Calculated properties

| Crystal | Symmetry | Functional | Formation energy [eV per atom] | experimental value |
|---|---|---|---|---|
| O5SbTa | Cc | HSE06 | -2.10 | - |
| Mo2N3 | P6_322 | r2SCAN | -0.44 | - |
| N4O4Zr5 | F-43m | r2SCAN | -2.55 | - |
| MoAlSi | Fdd2 | BEEF-vdW | -0.39 | - |
| MoO3 | Pnma | r2SCAN+U | -1.86 | MoO3 (orthorhombic MoO3 type, Pnma): formation enthalpy -180.3 kcal/mol (298 K) |
| As2Mn2O7 | C2/c | r2SCAN+U | -1.75 | - |
| Cu2NiTiO4 | P2/c | r2SCAN+U | -1.76 | - |
| Mo3Na4Te5 | P2_1/c | r2SCAN | -0.59 | - |
| AsInMgTe | Pca2_1 | r2SCAN+rVV10 | -0.66 | - |
| Bi2O4Pb | Cmcm | optB86b-vdW | -1.23 | - |
| InZnZr | P6_3/mmc | r2SCAN | -0.36 | - |
| C3TaTi2 | Cmmm | r2SCAN | -0.95 | - |
| Hf6Ga2Pb3C3 | P-3m1 | r2SCAN | -0.66 | - |
| O9Pr4Sr3 | P-3m1 | r2SCAN | -3.34 | - |
| Cs2F6Ge | Fm-3m | r2SCAN+rVV10 | -3.06 | - |
| CsHf3N5Sc | C2/m | r2SCAN+rVV10 | -1.81 | - |
| C8ErMo15 | Cm | r2SCAN | -0.14 | - |
| LuRh2Pb | Fm-3m | PBEsol | -0.55 | - |
| CuNi11Sn2Te4 | P4mm | PBEsol | -0.19 | - |
| AuPdSe4 | P2/m | r2SCAN+rVV10 | -0.20 | - |
| C5Na2Zr6 | P-3m1 | r2SCAN+rVV10 | -0.74 | - |
| CsCuMgTe2 | Cmme | r2SCAN | -0.89 | - |
| NiO4S | Cmcm | r2SCAN+U | -1.52 | formation enthalpy -216 kcal/mol, or -1.56 eV/atom (298 K) |
| KO3TiTl | P2_1/m | r2SCAN | -2.34 | - |
| KTaO2 | P63/mmc | HSE06 | -2.12 | - |
| Al7Pd16Y6 | Fm-3m | r2SCAN | -0.95 | - |
| Cu2GeMnSe4 | Pmn2_1 | r2SCAN | -0.45 | - |
| CsZn2AlTe4 | Ima2 | HSE06+D3 | -0.66 | - |
| CuBe2ScO4 | P-3m1 | r2SCAN | -2.63 | - |
| FeSi-type OsSi | P213 | r2SCANh | -0.46 | formation enthalpy -65.2 kJ/mol, or -0.338 eV/atom (298 K) |
| GdGe28NaS24Se6 | P-1 | r2SCAN | -0.29 | - |
| Ga2GeTe | P-4m2 | r2SCAN+rVV10 | -0.21 | - |